With r2SCAN meta-GGA, we obtain for the (110) surface of SrInTaO5 in C2/c (ending in O over SrIn, O and O) an E_surf of 0.95 J m⁻².
Calculations on the (001) surface of C8H16CoO12 in P-1 (ending in H over H and O, from the bulk band edges) with HSE06 hybrid DFT yield an E_vac − E_CBM of 2.23 eV.
Calculations on the Ca–Ti exchange defect in orthorhombic CaTiO3 (charge: 0) with r2SCAN meta-GGA yield a total energy change on exchanging the positions of two nearby atoms of 3.48 eV.
With r2SCAN meta-GGA, we obtain for K2CrO4 in Pnma an energy above the hull (EAH) of 0.0 meV per atom, a cohesive energy per atom of 4.51 eV per atom and a crystal density of 2.79 g cm⁻³. Experiment gives K2CrO4 (Pnma) a density of 2730 kg/m³ (298 K).
Calculations on Li-site Cr in Li2GeO3 in Cmc21 with HSE06 hybrid DFT yield a (2+/3+) level relative to the valence band maximum of 0.16 eV, a (2+/3+) level's depth below the conduction band minimum of 5.51 eV, a (+/2+) level relative to the valence band maximum of 2.47 eV, a (+/2+) level's depth below the conduction band minimum of 3.20 eV, a (-/+) level relative to the valence band maximum of 4.51 eV and a (-/+) level's depth below the conduction band minimum of 1.16 eV.
With HSE06 hybrid DFT, we obtain for CoSb2O3Cl2 in P-1 a calculated monolayer energy gap of 3.92 eV.
Calculations on Ca-site Na neighboring F-site O in fluorite CaF2 with r2SCAN meta-GGA (remark: the host may rearrange around Na_Ca–O_F(+1); the host may rearrange around Na_Ca–O_F(0)) yield a (0/+) level relative to the valence band maximum of 0.80 eV.
Calculations on Zr-site Ga in ordered Hf0.5Zr0.5O2 in P21 (in the growth limit that most favours this defect) with r2SCAN with HSE06 band edges (remark: further charges may be stable) yield an E_form at the VBM (q = +1) of 1.39 eV, an E_form at the VBM (q = 0) of 2.56 eV and an E_form at the VBM (q = -1) of 3.48 eV.
Calculations on Te-site N in BiSb3Te6 in R-3m (Wyckoff site 18h, x = 0.16, y = 0.84, z = 0.12, growth conditions giving the lowest defect formation energy) with r2SCAN+rVV10 with HSE06 band edges yield an E_form at the VBM (q = 0) of 3.08 eV and an E_form at the VBM (q = -1) of 3.08 eV.
Calculations on a substitutional B atom neighboring a substitutional Te atom in diamond cubic Si with r2SCAN meta-GGA yield an E_bind (isolated defects minus complex) for (B_Si–Te_Si)⁺ formed from B_Si⁻ + Te_Si²⁺ of 0.91 eV and an E_bind (isolated defects minus complex) for (B_Si–Te_Si)⁰ formed from B_Si⁻ + Te_Si⁺ of 0.61 eV.
Calculations on the (110) surface of rock-salt SnSb in Fm-3m (ending in SnSb over SnSb) with r2SCAN+rVV10 yield an E_surf of 0.68 J m⁻².
Calculations on Zn-site Gd in Mg2ZnN2 (magnesium zinc nitride) in I4/mmm (at the chemical potentials of the host's decomposition phases) with r2SCAN with HSE06 band edges yield a defect formation energy at mid-gap of 3.22 eV.
Calculations on the wurtz-kesterite Ag2FeSiS4 (010) surface (S termination above AgFeS, from the bulk band edges) with HSE06 hybrid DFT yield an E_vac − E_CBM of 3.85 eV.
Calculations on a (001)-oriented surface of La-Ru-Sn compound La5Ru2Sn in I4/mcm (a half-occupied layer of Sn termination above 2 La) with r2SCAN meta-GGA yield a work function of 3.83 eV.
With r2SCAN+rVV10, we obtain for SmBrClF in R3m (remark: 4f levels left out) an exfoliation energy of 12.1 meV Å⁻², an energy of exfoliation of 42 meV per atom, a vacuum level difference between the two sides of the monolayer of 0.05 eV, a monolayer thickness excluding van der Waals radii of 3.71 Å and a layer strain upon isolation from the bulk of 0.0 %.
With r2SCAN with HSE06 band edges, we obtain for a native O interstitial in spinel ZnRh2O4 (remark: further charges may be stable) an emission FWHM at 300 K for hole capture in charge state -2 of 0.30 eV.
With r2SCAN meta-GGA, we obtain for the (110) surface of TaRu3 in Pm-3m (ending in TaRu over 2 Ru) a work function of 4.27 eV.
With r2SCAN+rVV10 with HSE06 band edges, we obtain for a C vacancy defect in C18H18Br2N2 in P21/c (4e (0.19, 0.09, 0.39), μi from equilibrium with the host's decomposition phases) an E_form at the VBM (q = +1) of 1.30 eV, an E_form at the VBM (q = 0) of 0.97 eV, an E_form at the VBM (q = -1) of 3.96 eV and an E_form at the VBM (q = -2) of 7.73 eV.
With r2SCAN+rVV10, we obtain for a random alloy of Ge0.857Pb0.143Te in R3m a volume per atom of 28.5 Å3/atom.
With r2SCAN meta-GGA, we obtain for a neutral O vacancy in Sr6ZrO8 in Fm-3m (site 24e at 0.21 0 0, O-rich) an E_form of 6.82 eV.
With r2SCAN+rVV10 with HSE06 band edges, we obtain for Ga-site vanadium in ordered GaSb0.25As0.75 in P-43m (in the growth limit that most favours this defect) a defect formation energy at mid-gap of 1.38 eV.
Calculations on a (10-11)-oriented surface of Sr3ZnPtO6 (strontium zinc platinum oxide) in R-3c (Sr termination above O, from the bulk band edges) with HSE06 hybrid DFT yield an ionization potential (IP) of 4.67 eV.
Calculations on Gd on Cu's site in Cu2HfTe3 in C2/m (site 4i at 0.29 0 0.58, in the growth that favours it most) with r2SCAN with HSE06 band edges yield a defect formation energy at mid-gap of 1.88 eV.
With HSE06 hybrid DFT, we obtain for F on O's site in delafossite LaCuO2 in R-3m (remark: further charges may be stable) a (-/+) level relative to the valence band maximum of 2.86 eV and a (-/+) level's depth below the conduction band minimum of 1.00 eV.